DFT results

crystal, system, functional, remark, result
amorphous SiO2 with a surface OH density of 4.1 nm⁻², "band of the C-C stretch of CH bonded to two C (mixed with the bend of CH bonded to two C; the 3rd highest in wavenumber of 4 such; one mode per cell) at the reacting site after the step O-H* + SiPh(OMe)3 → O-SiPh(OMe)2* + MeOH, 1.5 nm² cell", rev-vdW-DF2, "such values missed their lab check in r2SCAN+rVV10; one small patch, and a learned potential made the glass; the product may have lower forms", harmonic wavenumber 1294 cm-1
reaction of adsorbed ZrF4 with adsorbed SiCl3 to adsorbed ZrF3 and adsorbed SiCl3F on Si-terminated ZrSi2(021) (axes c < a < b), -, RPBE//rev-vdW-DF2, this method puts whole depositions too far uphill, reaction energy (each species adsorbed separately) 0.22 eV
polar o-ZrO2 with 12.5% of the cations replaced by Ce, "(001) film at +2% biaxial strain, one quasi-random Zr28Ce4O64 cell, uniform polarization reversal with the polar and spacer layers swapping roles", r²SCAN+rVV10, not checked against measurements, "energy of the reversed state relative to the start, with the dopants left in place 4.0 meV per formula unit; spontaneous polarization (half the charge switched along c) 40.1 μC/cm²"
aminated (001) surface of monoclinic HfO2 with 3.8 bridging NH2 and 3.8 bridging OH groups per nm², "Cl atom (in ClMoO2; bonded to Mo) of the adsorbed product of the step N-H* + MoO2Cl2 → N-MoO2Cl* + HCl, coverage 0.95 per nm²", r²SCAN+rVV10, "the surface is metastable, as it has a lower form; the product may have lower forms", bond length Cl-Mo 2.31 Å; height above the adsorbate-free surface's top heavy atom 2.3 Å